{"compound": "4-layer InSe in the AbbA-BaaB-AbbA-BaaB stacking order", "system": "sites lettered from the bottom, anions in capitals", "method": "rev-vdW-DF2", "remark": "not checked against measurements; sensitive to the choice of valence shells", "interlayer binding energy (per interface) [meV/Å²]": 15.50}
{"compound": "4-layer WS2 film with an AbA/BcB/AbA/BaB stacking sequence", "system": "sites lettered from the bottom, anions in capitals", "method": "optB86b-vdW", "remark": "not checked against measurements; this method probably binds layers somewhat too strongly", "interlayer binding energy (per interface) [meV/Å²]": 25.16}
{"compound": "a bilayer of HfSSe (S-Hf-Se from the bottom) on SnS2 sliding from AbC AcB to AbC BaC stacking", "system": "sites lettered from the bottom, anions in capitals, strained to a common lattice", "method": "rev-vdW-DF2", "remark": "not checked against measurements; sensitive to the choice of valence shells", "interlayer binding energy (in AbC BaC stacking) [meV/Å²]": 17.78, "sliding barrier (out of AbC BaC stacking) [meV per unit cell]": 21.41, "sliding barrier per area (out of AbC BaC stacking) [meV/Å²]": 1.830, "sliding barrier (out of AbC AcB stacking) [meV per unit cell]": 8.46, "peak interlayer shear stress (out of AbC BaC stacking) [MPa]": 388}
{"compound": "bilayer of WSiGeN4 (N-Ge-N-W-N-Si-N from the bottom) on MoSi2N4 sliding from AbBcBbA BcCaCcB to AbBcBbA CaAbAaC stacking", "system": "sites lettered from the bottom, anions in capitals, strained to a common lattice", "method": "DFT-LDA", "remark": "not checked against measurements; the LDA lacks long-range dispersion", "interlayer binding energy (in AbBcBbA BcCaCcB stacking) [meV/Å²]": 9.90}
{"compound": "bilayer of ZrSSe (S-Zr-Se from the bottom) sliding from AbC AcB to AbC BaC stacking", "system": "sites lettered from the bottom, anions in capitals", "method": "rev-vdW-DF2", "remark": "not checked against measurements; sensitive to the choice of valence shells", "interlayer binding energy (in AbC BaC stacking) [meV/Å²]": 18.40, "sliding barrier (out of AbC BaC stacking) [meV per unit cell]": 14.28, "sliding barrier per area (out of AbC BaC stacking) [meV/Å²]": 1.196, "sliding barrier (out of AbC AcB stacking) [meV per unit cell]": 10.55, "peak interlayer shear stress (out of AbC BaC stacking) [MPa]": 264}
{"compound": "stack of MoS2, MoS2 and WS2 (bottom to top) in AbA CaC BcB stacking", "system": "sites lettered from the bottom, anions in capitals, strained to a common lattice", "method": "optB86b-vdW", "remark": "not checked against measurements; this method probably binds layers somewhat too strongly", "interlayer binding energy (per interface) [meV/Å²]": 25.19}
{"compound": "polar α-In2Se3-type monolayer Al2Se3 covered with a monolayer of SnS2", "system": "1×1 on 1×1 cells, the polar layer strained to fit, the polar layer's dipole towards SnS2, which lies on its fourfold side", "method": "rev-vdW-DF2", "remark": "not checked against measurements; rough, as the gap is nearly or fully closed; sensitive to the choice of valence shells", "interlayer binding energy [meV/Å²]": 18.46, "interlayer spacing between the facing atomic planes [Å]": 3.100}
{"compound": "bilayer of WSiGeN4 (N-Si-N-W-N-Ge-N from the bottom) on WSiGeN4 (N-Ge-N-W-N-Si-N from the bottom) sliding from AbBcBbA BaAcAaB to AbBcBbA CbBaBbC stacking", "system": "sites lettered from the bottom, anions in capitals", "method": "rev-vdW-DF2", "remark": "not checked against measurements; this method probably binds layers somewhat too strongly", "interlayer binding energy (in AbBcBbA BaAcAaB stacking) [meV/Å²]": 26.85, "sliding barrier (out of AbBcBbA BaAcAaB stacking) [meV per unit cell]": 49.52, "sliding barrier per area (out of AbBcBbA BaAcAaB stacking) [meV/Å²]": 6.531, "sliding barrier (out of AbBcBbA CbBaBbC stacking) [meV per unit cell]": 0.43}